Simulation summary

According to ωB97M-V/C-PCM//B3LYP-D4, the aqueous reaction H15FSi10 (SMILES F[SiH]1[SiH]2[SiH2][SiH]3[SiH2][SiH]([SiH2]2)[SiH2][SiH]1[SiH2]3) + S(O)2(OH)(OOH) → H15FOSi10 (SMILES F[SiH]1O[SiH]2[SiH2][SiH]3[SiH2][SiH]([SiH2]2)[SiH2][SiH]1[SiH2]3) + H2SO4 (undissociated molecules at 1 mol/L in pure water, no explicit solvent) (remark: checked against only a few measurements) has a ΔG of reaction (25 °C) of -523.6 kJ/mol.

At the DFT-r2SCAN level, a Ga atom (bonded to 4 O at 1.81 to 1.87 Å) (the higher in coupling of 2 such) in a-Ga-Zn-O (cation ratio Ga:Zn = 2:1) (defect-free, quenched sample 7) (remark: such values missed their lab check; a learned potential made the glass) shows a ⁷¹Ga NMR quadrupolar coupling parameter C_Q of 12.3 MHz and an electric-field-gradient (EFG) asymmetry η of 0.36.

According to optB88-vdW//rev-vdW-DF2, SiHCl3 adsorbed on an IrSi(011) slab (axes b < a < c), Si-terminated and precovered with 7.6 Si per nm² (1.57 nm² cell) (remark: the same calculation in rev-vdW-DF2 missed its lab check on clean surfaces) has an adsorption energy E_ads (negative = bound) of -0.54 eV and an adsorption energy relative to that on the clean surface (positive = destabilized) of 0.00 eV.

According to rev-vdW-DF2, COOH on Ir(111) with 3.9 preadsorbed CO per nm² (1.03 nm² cell) has a net Bader charge of the adsorbate of -0.24 e, a change in surface work function after adsorption of -0.04 eV and a highest unscaled harmonic adsorbate frequency ω_max of 3586 1/cm.

According to DFT-PBEsol, an ordered alloy with Cd substituting for 1 of 16 Ru atoms in elemental ruthenium (Ru) in No. 194 (neutral Ru15Cd cell of symmetry P-6m2, in tension along [0001], other stresses relaxed) has a true tensile stress at 15% strain of 32.9 GPa, a true tensile stress at 17.5% strain of 32.4 GPa and a true tensile stress at 20% strain of 30.7 GPa.

At the harmonic transition-state theory on optB88-vdW//rev-vdW-DF2 level, the reaction Co(iPr-amd)2* → Co(iPr-amd)* + iPr-amd* on Si-terminated CoSi2(111) precovered with 0.7 iPr-amd per nm² (1.49 nm² cell, iPr-amd: N,N'-diisopropylacetamidinate) (remark: the same calculation in rev-vdW-DF2 missed its lab check on clean surfaces' barriers; a lower path may have been missed; only an estimate, as no saddle converged; may be too fast, as any rise to the separated fragments isn't counted) shows a log10(k_f/s⁻¹) at 200 °C of -5.1, a log10(k_f/s⁻¹) at 300 °C of -1.7, a log10(k_f/s⁻¹) at 400 °C of 0.7 and a log10 of the probability of reaction per impinging gas molecule at 300 °C, provided the layer does not block it of -9.5.

According to PBEsol + non-self-consistent spin-orbit coupling on rescaled r²SCAN geometries, a self-supporting film (orientation (010), thickness 0.46 nm) of orthorhombic rhodium monosilicide (RhSi) in No. 62 (3 atomic layers, 300 K, current along [001]) (remark: not checked against measurements; functionals differ widely on its moments; run without spin, though it may be magnetic) has a ballistic conductance per unit width for a Fermi level shift of -0.2 eV of 2.86 G₀/nm, a ballistic conductance per unit width for a Fermi level shift of -0.1 eV of 2.61 G₀/nm, a ballistic conductance per unit width for a Fermi level shift of +0.1 eV of 3.07 G₀/nm and a ballistic conductance per unit width for a Fermi level shift of +0.2 eV of 2.91 G₀/nm.

At the DFT-r2SCAN level, magnesium incorporated on the silicon sublattice adjacent to a silicon antisite on the nitrogen site in beta-trisilicon tetranitride in No. 176 (on the N site with 3 Si neighbours at a mean 1.73 Å, net spin 1 μB at charge +2 and 0 μB at charge +1, in a metastable form at charge +2) (remark: such values missed their lab check) shows a full width at half maximum of the emission band at 0 K for electron capture at charge +2 of 0.64 eV.

At the DFT-r2SCAN level, germanium diffusing by the vacancy mechanism in cubic platinum dialuminide (PtAl2) in No. 225 (on Al's site, paired with a vacancy of Al) (remark: not checked against measurements; activation energies built on it missed their lab check) shows a 3D migration barrier of 1.30 eV and a peak energy of the highest impurity–vacancy exchange step, measured from the most strongly bound impurity–vacancy pair of 1.30 eV.

At the rev-vdW-DF2 level, an ordered monolayer of the alcohol C10H5F17O (R-OH → RO* + H*, R = 1H,1H,2H,2H-perfluorodecyl, H* on a surface anion) on bare rutile TiO2(110) (remark: this kind of calculation missed its lab check; sensitive to the slab's thickness; at one density or more, protons moved, so the layer isn't quite the equation's product) shows a surface density that minimises the energy per adsorbed molecule (2.09, 2.61 and 3.49 compared) of 2.09 molecules/nm².

At the B3LYP-D4/C-PCM with no outer waters level, the aqueous [Ru(C2H4NO2)(OH)3(H2O)] complex (octahedral, triplet, ligand bound by 1 amine N and 1 carboxyl O; ligand, in any protonation state: glycinate) shows a Ru–O_carboxyl bond distance of 2.054 Å, a Ru–N coordination bond length for the ligand's amine group of 2.061 Å, a shortest Ru–OH bond length of 1.939 Å, a Ru–OH bond length (max) of 1.946 Å and a Ru–OH2 bond length of 2.139 Å.

According to DD-r²SCAN, B on C's site next to Sc on Si's site in 4H-SiC in P63mc (in its lowest form at each charge) (remark: not checked against measurements) has a (1-/0) CTL above the VBM of 1.37 eV, a pressure coefficient of the (0/-1) charge transition level with respect to the valence band edge of 12 meV/GPa and a linear pressure coefficient of E_CBM − ε(0/-1) of -9 meV/GPa.

According to rev-vdW-DF2, the reaction Al(hfac)Cl* → Al(hfac)* + Cl* on Al/Cu-terminated η2-CuAl(001) (axes b < c < a) (hfac: hexafluoroacetylacetonate) (remark: this method puts whole depositions too far uphill) has a Δ_rE for separately adsorbed species of 0.51 eV.

At the PBEsol with a finer k-mesh on r²SCAN+rVV10 geometries level, a wurtzite-type Al0.86Sc0.14N(0001) capacitor with N-terminated TaN(111) electrodes at zero bias (8 cation planes thick, ordered alloy with zigzag chains of the rarer cation, rock-salt TaN strained to fit the film, abrupt single-domain model) (remark: the same calculation in r2SCAN+rVV10 missed its lab check; an electrode reconstructed; includes any change in the interface's bonding) shows a change in electron Schottky barrier height on polarization reversal (P away from minus toward the electrode) of 0.07 eV.

At the LAK on r²SCAN geometries level, an O atom (bonded to 2 Ga and 1 Zn; 2.37 Å from the defect) at interstitial H (charge -1; as H on metal; nearest metals Ga at 1.6 Å, Zn at 1.8 Å, Ga at 3.1 Å, In at 3.2 Å and Ga at 3.3 Å) in non-crystalline In–Ga–Zn oxide with [In]:[Ga]:[Zn] = 1:3:2 (remark: such values missed their lab check; a learned potential made the glass; usually not the lowest form at this charge) shows an electric quadrupole coupling constant C_Q of the O-17 nucleus of 5.04 MHz.

At the DFT (LDA) level, vacancy-compensated Gd-doped Pca2₁ Hf0.25Zr0.75O2, Gd on 6.25% of cation sites and vacancies on 1.56% of O sites (stress-free, one quasi-random Zr23Hf7Gd2O63 cell) shows an average low-frequency dielectric constant at constant strain of 24.1, a clamped static relative permittivity along a (long axis) of 20.7, a static dielectric constant along b at fixed strain of 25.5 and a static dielectric constant along the polar c axis at fixed strain of 25.9.